compound & case & functional & remark & average length of the stretching bonds [angstrom] & longitudinal interatomic force constant (Cartesian IFC) of the bond [eV/Å²] \\
\hline
α-Al$_2$O$_3$(0001) (hydroxylated, bridging OH: 15.3 nm⁻²) & band of the antisymmetric C-H stretch of CH3 bonded to Al (4 modes per cell) at the reacting site after the step O-SiMe3* + AlMe3 → O-AlMe2* + SiMe4 (earlier: SiMe3(NMe2) binds at O-H and loses NMe2 as HNMe2), 1.4 nm² supercell & r2SCAN+rVV10 & the product may have lower forms & 1.098 & 29.3 \\